Within a learned potential, on slabs that it relaxed and DFT didn't, Ga2Ta3 (space group #127) is found to have a mean surface energy of the equilibrium shape, from slabs that a learned potential relaxed and DFT didn't of 2.71 J/m², a share of the equilibrium shape on its main form of face, from slabs that a learned potential relaxed and DFT didn't of 52.5 %, a flatness of the equilibrium shape, from slabs that a learned potential relaxed and DFT didn't of 1.01, an elongation of the equilibrium shape, from slabs that a learned potential relaxed and DFT didn't of 1 and a sphericity of the equilibrium shape, from slabs that a learned potential relaxed and DFT didn't of 0.97.

LaY2Co (space group Pnma) was studied in a learned potential, on slabs that it relaxed and DFT didn't, where its mean surface energy of the equilibrium shape, from slabs that a learned potential relaxed and DFT didn't equals 1.14 J/m², its share of the equilibrium shape on its main form of face, from slabs that a learned potential relaxed and DFT didn't equals 16 %, its flatness of the equilibrium shape, from slabs that a learned potential relaxed and DFT didn't equals 1.032, its elongation of the equilibrium shape, from slabs that a learned potential relaxed and DFT didn't equals 1.01 and its sphericity of the equilibrium shape, from slabs that a learned potential relaxed and DFT didn't equals 0.98.

Within a learned potential, on slabs that it relaxed and DFT didn't, Hf5GaSn3 (space group P63/mcm) is found to have a mean surface energy of the equilibrium shape, from slabs that a learned potential relaxed and DFT didn't of 1.81 J/m², a share of the equilibrium shape on its main form of face, from slabs that a learned potential relaxed and DFT didn't of 41.8 %, a flatness of the equilibrium shape, from slabs that a learned potential relaxed and DFT didn't of 1, an elongation of the equilibrium shape, from slabs that a learned potential relaxed and DFT didn't of 1.03 and a sphericity of the equilibrium shape, from slabs that a learned potential relaxed and DFT didn't of 0.95.

Within a learned potential, on slabs that it relaxed and DFT didn't, Zr3InC2 (space group P63/mmc) (face: (0 0 1)) is found to have a mean surface energy of the equilibrium shape, from slabs that a learned potential relaxed and DFT didn't of 2.25 J/m², a share of the equilibrium shape on its main form of face, from slabs that a learned potential relaxed and DFT didn't of 35 %, a flatness of the equilibrium shape, from slabs that a learned potential relaxed and DFT didn't of 1.03, an elongation of the equilibrium shape, from slabs that a learned potential relaxed and DFT didn't of 1, a sphericity of the equilibrium shape, from slabs that a learned potential relaxed and DFT didn't of 0.92 and a share of the equilibrium shape on {001}, from slabs that a learned potential relaxed and DFT didn't of 24.9 %.

Within a learned potential, on slabs that it relaxed and DFT didn't, Mg2O3Sc (space group #71) is found to have a mean surface energy of the equilibrium shape, from slabs that a learned potential relaxed and DFT didn't of 0.35 J/m², a share of the equilibrium shape on its main form of face, from slabs that a learned potential relaxed and DFT didn't of 47 %, a flatness of the equilibrium shape, from slabs that a learned potential relaxed and DFT didn't of 1.17, an elongation of the equilibrium shape, from slabs that a learned potential relaxed and DFT didn't of 1.17 and a sphericity of the equilibrium shape, from slabs that a learned potential relaxed and DFT didn't of 0.90.

Within a learned potential, on slabs that it relaxed and DFT didn't, Nb6NiRh (space group #200) is found to have a mean surface energy of the equilibrium shape, from slabs that a learned potential relaxed and DFT didn't of 2.85 J/m², a share of the equilibrium shape on its main form of face, from slabs that a learned potential relaxed and DFT didn't of 42.8 %, a flatness of the equilibrium shape, from slabs that a learned potential relaxed and DFT didn't of 1, an elongation of the equilibrium shape, from slabs that a learned potential relaxed and DFT didn't of 1 and a sphericity of the equilibrium shape, from slabs that a learned potential relaxed and DFT didn't of 0.98.

AuCd5 (space group #189) (face: (0 0 1)) was studied in a learned potential, on slabs that it relaxed and DFT didn't, where its mean surface energy of the equilibrium shape, from slabs that a learned potential relaxed and DFT didn't equals 0.86 J/m², its share of the equilibrium shape on its main form of face, from slabs that a learned potential relaxed and DFT didn't equals 27 %, its flatness of the equilibrium shape, from slabs that a learned potential relaxed and DFT didn't equals 1, its elongation of the equilibrium shape, from slabs that a learned potential relaxed and DFT didn't equals 1.08, its sphericity of the equilibrium shape, from slabs that a learned potential relaxed and DFT didn't equals 0.95 and its share of the equilibrium shape on {001}, from slabs that a learned potential relaxed and DFT didn't equals 14.2 %.

Within a learned potential, on slabs that it relaxed and DFT didn't, Sc5Sb3 (space group Pnma) is found to have a mean surface energy of the equilibrium shape, from slabs that a learned potential relaxed and DFT didn't of 1.258 J/m², a share of the equilibrium shape on its main form of face, from slabs that a learned potential relaxed and DFT didn't of 22 %, a flatness of the equilibrium shape, from slabs that a learned potential relaxed and DFT didn't of 1.03, an elongation of the equilibrium shape, from slabs that a learned potential relaxed and DFT didn't of 1.02 and a sphericity of the equilibrium shape, from slabs that a learned potential relaxed and DFT didn't of 0.97.

VWZr (space group #74) was studied in a learned potential, on slabs that it relaxed and DFT didn't, where its mean surface energy of the equilibrium shape, from slabs that a learned potential relaxed and DFT didn't equals 2.924 J/m², its share of the equilibrium shape on its main form of face, from slabs that a learned potential relaxed and DFT didn't equals 19 %, its flatness of the equilibrium shape, from slabs that a learned potential relaxed and DFT didn't equals 1, its elongation of the equilibrium shape, from slabs that a learned potential relaxed and DFT didn't equals 1.02 and its sphericity of the equilibrium shape, from slabs that a learned potential relaxed and DFT didn't equals 0.98.

Within a learned potential, on slabs that it relaxed and DFT didn't, InPtSc (space group #189) (face: (1 0 0)) is found to have a mean surface energy of the equilibrium shape, from slabs that a learned potential relaxed and DFT didn't of 1.64 J/m², a share of the equilibrium shape on its main form of face, from slabs that a learned potential relaxed and DFT didn't of 50 %, a flatness of the equilibrium shape, from slabs that a learned potential relaxed and DFT didn't of 1.18, an elongation of the equilibrium shape, from slabs that a learned potential relaxed and DFT didn't of 1, a sphericity of the equilibrium shape, from slabs that a learned potential relaxed and DFT didn't of 0.96 and a share of the equilibrium shape on {100}, from slabs that a learned potential relaxed and DFT didn't of 7 %.

Within a learned potential, on slabs that it relaxed and DFT didn't, Na4S4Zr (space group #137) (face: (0 0 1)) is found to have a mean surface energy of the equilibrium shape, from slabs that a learned potential relaxed and DFT didn't of 0.33 J/m², a share of the equilibrium shape on its main form of face, from slabs that a learned potential relaxed and DFT didn't of 71 %, a flatness of the equilibrium shape, from slabs that a learned potential relaxed and DFT didn't of 1, an elongation of the equilibrium shape, from slabs that a learned potential relaxed and DFT didn't of 1.75, a sphericity of the equilibrium shape, from slabs that a learned potential relaxed and DFT didn't of 0.83 and a share of the equilibrium shape on {001}, from slabs that a learned potential relaxed and DFT didn't of 0.00 %.

V5GaC2 (space group P63/mmc) was studied in a learned potential, on slabs that it relaxed and DFT didn't, where its mean surface energy of the equilibrium shape, from slabs that a learned potential relaxed and DFT didn't equals 2.88 J/m², its share of the equilibrium shape on its main form of face, from slabs that a learned potential relaxed and DFT didn't equals 30 %, its flatness of the equilibrium shape, from slabs that a learned potential relaxed and DFT didn't equals 1, its elongation of the equilibrium shape, from slabs that a learned potential relaxed and DFT didn't equals 1.08 and its sphericity of the equilibrium shape, from slabs that a learned potential relaxed and DFT didn't equals 0.95.

Within a learned potential, on slabs that it relaxed and DFT didn't, W3B2 (space group P4/mbm) is found to have a mean surface energy of the equilibrium shape, from slabs that a learned potential relaxed and DFT didn't of 3.371 J/m², a share of the equilibrium shape on its main form of face, from slabs that a learned potential relaxed and DFT didn't of 35 %, a flatness of the equilibrium shape, from slabs that a learned potential relaxed and DFT didn't of 1.05, an elongation of the equilibrium shape, from slabs that a learned potential relaxed and DFT didn't of 1 and a sphericity of the equilibrium shape, from slabs that a learned potential relaxed and DFT didn't of 0.96.

trigonal C5V6 was studied in a learned potential, on slabs that it relaxed and DFT didn't, where its mean surface energy of the equilibrium shape, from slabs that a learned potential relaxed and DFT didn't equals 2.36 J/m², its share of the equilibrium shape on its main form of face, from slabs that a learned potential relaxed and DFT didn't equals 98 %, its flatness of the equilibrium shape, from slabs that a learned potential relaxed and DFT didn't equals 1.008, its elongation of the equilibrium shape, from slabs that a learned potential relaxed and DFT didn't equals 1 and its sphericity of the equilibrium shape, from slabs that a learned potential relaxed and DFT didn't equals 0.81.

EuIr4In2Ge4 (space group I-42m) was studied in a learned potential, on slabs that it relaxed and DFT didn't, where its mean surface energy of the equilibrium shape, from slabs that a learned potential relaxed and DFT didn't equals 1.68 J/m², its share of the equilibrium shape on its main form of face, from slabs that a learned potential relaxed and DFT didn't equals 28 %, its flatness of the equilibrium shape, from slabs that a learned potential relaxed and DFT didn't equals 1, its elongation of the equilibrium shape, from slabs that a learned potential relaxed and DFT didn't equals 1.05 and its sphericity of the equilibrium shape, from slabs that a learned potential relaxed and DFT didn't equals 0.98.

Within a learned potential, on slabs that it relaxed and DFT didn't, In4SnTe7 (space group Pmn21) is found to have a mean surface energy of the equilibrium shape, from slabs that a learned potential relaxed and DFT didn't of 0.40 J/m², a share of the equilibrium shape on its main form of face, from slabs that a learned potential relaxed and DFT didn't of 19 %, a flatness of the equilibrium shape, from slabs that a learned potential relaxed and DFT didn't of 1.05, an elongation of the equilibrium shape, from slabs that a learned potential relaxed and DFT didn't of 1.32 and a sphericity of the equilibrium shape, from slabs that a learned potential relaxed and DFT didn't of 0.94.